First-principles data

compound	space group	method	formation energy [eV per atom]
HfPd₅	Cmmm, no. 65	RPA@r2SCAN	-0.7
La₃Mn₂N₃P₂	I4/mmm, no. 139	HSE06	-1.1